Simulation summary

tetragonal La₃Zn₂N₃P₂ in #139 was studied in r2SCAN, where its atomic volume equals 17.0 Å3/atom.
Within BEEF-vdW, tetragonal AuInSn₄ in #119 is found to have a calculated E_gap of 0.00 eV.
Ag2CoNiAl4 in P4mm (on the lattice of Ru2CoNiAl4) was studied in PBEsol, where its elastic constant C13 equals 195.2 GPa, its elastic constant C33 equals 277.5 GPa, its elastic constant C44 equals 128.0 GPa, its maximum local spin moment equals 0.567 μ_B, its Poisson's ratio (Voigt–Reuss–Hill average) equals 0.346 and its longitudinal acoustic velocity (polycrystalline average) equals 6.519 km s⁻¹.
Within HSE06+BSE, rhombohedral Ag₃TiF₇ in #160 is found to have an exciton binding energy (lowest direct state) of 1.093 eV, an energy of the lowest optically active exciton of 2.400 eV and an E_onset (α = 10 μm⁻¹) of 2.704 eV.
Within r2SCAN, tetragonal CaRuO₄ in #141 (-1% biaxial strain in the (001) plane) is found to have an atomic volume of 14.6 Å3/atom.
Within PBEsol, NiTiO3 in R32 (-1.5% biaxial strain in the (0001) plane) (remark: not the ground state; doubtful: the gap is so narrow that the bands may be inverted) is found to have an average electron effective mass of 1.90 m0.
monoclinic C₂₈H₁₆N₂ in #15 was studied in rVV10 (remark: doubtful: the cell isn't fully relaxed), where its hole effective mass m_h* harmonically averaged over directions equals 4.033 m0.
rhombohedral KAgC₂N₂ in #166 was studied in r2SCAN, where its enthalpy of formation equals -0.09 eV/atom. When KAgC2N2 (P-31c) is measured, the formation enthalpy is -16.3 kJ/mol (298.15 K).